PtIn2GeS5 (P3_2, no. 145) / r²SCAN+rVV10 / magnetic moment per atom: 0.00 μ_B/atom
Sr4SnTe5 (I4, no. 79) / r²SCAN+rVV10 / magnetic moment per atom: 0.00 μ_B/atom
K2Na2CdP2 (R-3m, no. 166) / r2SCAN meta-GGA / magnetic moment per atom: 0.00 μ_B/atom
Co2Ni4B (P21/c) / r2SCAN meta-GGA (remark: the magnetic order is undecided) / magnetic moment per atom: 0.65 μ_B/atom
HgBe4Se5 (Cmc2_1, no. 36) / r²SCAN+rVV10 / magnetic moment per atom: 0.00 μ_B/atom
Co3In3P4 (Cmc2_1, no. 36) / r²SCAN+rVV10 (remark: the magnetic order is undecided) / magnetic moment per atom: 0.05 μ_B/atom
RuSiO4 (P-421m) / r2SCAN meta-GGA / magnetic moment per atom: 0.00 μ_B/atom
CsCl-type RuAl / r2SCAN meta-GGA / magnetic moment per atom: 0.00 μ_B/atom
Zn4O2NF (Cmcm, no. 63) / r2SCAN meta-GGA / magnetic moment per atom: 0.00 μ_B/atom
Ti4CO4 (C2/m) / r2SCAN meta-GGA / magnetic moment per atom: 0.00 μ_B/atom
CaIn3Ge4 (P2_1/m, no. 11) / r2SCAN meta-GGA / magnetic moment per atom: 0.00 μ_B/atom
SmFeO3 (R3c, no. 161) / r2SCAN meta-GGA (remark: 4f moments left out) / magnetic moment per atom: 0.00 μ_B/atom [experiment: SmFeO3 (orthoferrite, Pnma): saturation moment per atom 0.0082 μB (in a saturating field, weak ferromagnetic moment of canted antiferromagnet)]